First-principles data

| crystal | space group | case | measured | functional | theoretical E_gap [eV] |
|---|---|---|---|---|---|
| PtWSe4 | P2/m, monoclinic | 4 GPa | - | optB88-vdW | 0.0 |
| PbSe (lead(II) selenide) | - | isolated sheet, biaxially strained in plane by -1% | - | DFT-HSE06 | 1.6 |
| NaBaBi | P-62m | +0.75% biaxial strain in the (0001) plane | - | DFT-PBEsol | 0.3 |
| VB2 (vanadium diboride) | P63/mmc, hexagonal | - | VB2 (P6/mmm): band gap = 0 eV (a metal, no gap) | PW91 | 0.0 |